First-principles data

We ran r2SCAN meta-GGA on a Ga atom (bonded to 5 O; 3.04 Å from the defect) at an O vacancy holding one H (charge -1; as H on metal; the missing O was bonded to 1 In, 1 Ga and 1 Zn; nearest metals In at 1.5 Å, Ga at 1.6 Å, Ga at 2.6 Å, Ga at 3.5 Å and Ga at 3.6 Å) in InGaZnO$_{4}$ in the amorphous phase (remark: not checked against measurements; a learned potential made the glass; the structure isn't a minimum in HSE06; metals trap two of the electrons, and in HSE06 such forms are almost never as stable as charge +1; without the cell's charged background, about 0.2 eV higher per unit of positive charge; with the core hole its sign may differ) and found that its initial-state Ga 1s binding-energy shift (relative to its element's mean in the defect-free film) is -0.04 eV and its initial-state Ga 1s binding-energy shift (relative to the same atom without the defect) is 0.04 eV. We ran rev-vdW-DF2 on CCHCHCCHC adsorbed on O-precovered Ru(0001) with 9.8 O atoms per nm² (slab area 1.02 × 10⁻¹⁴ cm² per cell) and found that its net Bader charge on the adsorbate is -0.75 e, its work function change on adsorption is -1.02 eV and its highest harmonic wavenumber of the adsorbate is 3076 cm-1. When the gas-phase reaction WF5(NCO) → WF5 + NCO is calculated with ωB97M(2)//PBE0-D3(BJ) (remark: not checked against measurements), the bond dissociation enthalpy at 298 K is 364.9 kJ/mol. We ran B2GP-PLYP-D3(BJ)//ωB97X-D3(BJ) on gaseous CCl (name: chloromethylidyne radical) (remark: not checked against measurements) and found that its vertical ionization energy is 9.10 eV, its vertical electron affinity is 0.86 eV and its anion vertical detachment energy is 1.56 eV. We ran harmonic transition-state theory on r2SCAN+rVV10//rev-vdW-DF2 on the reaction Sc(CH3CH(CH2)CH3)Cl2* → Sc(CH3C(CH2)CH3)Cl2* + H* on Al/Sc-terminated Al3Sc(111) (remark: the same calculation in rev-vdW-DF2 missed its lab check on barriers; the barrier may be too low, as DFT didn't follow the whole path) and found that its log10 of the forward rate constant in s⁻¹ (200 °C) is 8.2, its log10 of the forward rate constant in s⁻¹ (300 °C) is 9.0, its log10 of the forward rate constant in s⁻¹ (400 °C) is 9.6 and its log10 of the backward rate constant in s⁻¹ (300 °C, per site at unit coverages) is 6.3. When the dissociation of adsorbed HCOOH into adsorbed CHOH and O on Cu(111) is calculated with harmonic transition-state theory on RPBE//rev-vdW-DF2 (remark: the reactant is unbound in this method, so this means little), the log10 of the forward rate constant in s⁻¹ (200 °C) is -11.7, the log10 of the forward rate constant in s⁻¹ (300 °C) is -7.6 and the log10 of the forward rate constant in s⁻¹ (400 °C) is -4.7. When CaPdIn [Pnma] (r2SCAN structure, axes b < a < c) is calculated with HSE06 hybrid DFT, the ballistic conductance per area (across the (111) plane) is 0.515 ×10¹⁵ S/m². When the SnS monolayer (SnS structure type) (at +2% strain along the armchair axis with the other axis held, uniform polarization reversal at fixed lattice) is calculated with DFT-LDA (remark: not checked against measurements), the switching barrier is 7.59 meV per 4-atom cell. We ran r2SCAN+rVV10 on a tetragonal P4mm PbTiO$_{3}$(001) slab between two TiN(001) contacts held at the same potential (16 cation planes thick, ending in TiO2 below and PbO above, rock-salt TiN strained to fit the film, abrupt single-domain model) (remark: not checked against measurements; the electrode is strained by up to 8.1%; carriers spilled into the film in r2SCAN+rVV10, so barriers and fields reflect a pinned band edge, not the interface) and found that its voltage on the top electrode that makes both polarities equally stable (to first order) is -1.10 V. We ran LAK on r2SCAN geometries on an In atom (bonded to 5 O at 2.08 to 2.21 Å) in amorphous mixed oxide of indium, gallium and zinc in the atomic proportions 4:2:3 (no defects, quench #2) (remark: such values missed their lab check, which had only other elements; a learned potential made the glass) and found that its quadrupole coupling C_Q of ¹¹⁵In is 292 MHz. When the reaction O-Hf(NEtMe)3* + H2O → O-Hf(NEtMe)2(OH)* + HNEtMe (co-reactant's ligand exchange; following O-H* + Hf(NEtMe)4 → O-Hf(NEtMe)3* + HNEtMe; the grafted Hf is bonded to one O and two OH of the surface) on α-Al$_{2}$O$_{3}$(0001), hydroxylated, 15.3 bridging OH groups/nm² (slab model with a 1.37 nm² lateral cell) is calculated with HSE06-D3(BJ)//r2SCAN+rVV10 (remark: r2SCAN+rVV10 missed its lab check on barriers), the activation barrier (from the adsorbed state) is 0.89 eV, the transition-state energy (relative to the separated reactants) is 0.28 eV and the reverse barrier (from the adsorbed products) is 1.52 eV. When Fe on Si's site in beta-Si3N4 [P63/m] (charge -1, spin 5/2, about Cs symmetry) is calculated with DD-PBE0 on HSE06 geometries, the net spin on all the Fe atoms is 4.10 electrons, the net spin on all the N atoms is 0.77 electrons and the net spin on all the Si atoms is 0.13 electrons. When oxygen vacancy in amorphous mixed In–Ga oxide, metal ratio In:Ga = 1:5 (180-atom model no. 2) is calculated with HISS + transition-state theory with r2SCAN prefactors (remark: a learned potential made the glass; not checked against measurements), the log10 of the defect's diffusivity in cm²/s (charge +2, at 100 °C) is -23.1, the log10 of the defect's diffusivity in cm²/s (charge +2, at 200 °C) is -18.7, the log10 of the defect's diffusivity in cm²/s (charge +2, at 300 °C) is -15.8 and the log10 of the defect's diffusivity in cm²/s (charge +2, at 400 °C) is -13.8. When the gas-phase dissociative ionization e⁻ + YCl2(OiPr) → YCl(OiPr) + Cl⁺ + 2 e⁻ is calculated with ωB97M-V//ωB97X-D3(BJ) (remark: not checked against measurements), the thermochemical threshold energy at 0 K is 18.35 eV. We ran ωB97M-V//ωB97X-D3(BJ) on the reactant complex of the gas-phase abstraction ScCl3 + SiH3 → ScCl2 + SiH3Cl (doublet) (remark: not checked against measurements) and found that its enthalpy at 298 K relative to the separated reactants is -41.8 kJ/mol. When the O⁻ + RuH dissociation channel of isolated Ru(O)H⁻ is calculated with ωB97M-V//ωB97X-D3(BJ) (remark: not checked against measurements; unsure, as CCSD(T) disagrees; a ground state's spin is unsure), the dissociation energy at 0 K is 4.61 eV.